Calculated properties

Task: estimate the r²SCAN+U result for MnTiIrO6 (space group Pc, monoclinic).
Answer: enthalpy of formation -2.05 eV atom⁻¹

Q: What does r²SCAN give for YCrMoN4 (space group Pmmn)?
A: The maximum local magnetic moment is 1.11 μB, the net magnetization is 0.00 T and the magnitude of the spin polarization at the Fermi level is 0.00 %.

Task: estimate the r²SCAN result for Ga5C4 (space group P6_3/mmc, hexagonal).
Answer: density 5.91 g/cm^3, formation energy with respect to competing phases 526 meV/atom, crystal binding energy relative to isolated atoms 4.44 eV atom⁻¹ and N(EF) 0.21 per eV per atom

Q: What does r²SCAN+U+rVV10 give for CuBO3 (space group Pmma, orthorhombic)?
A: The calculated smallest direct gap is 0.55 eV.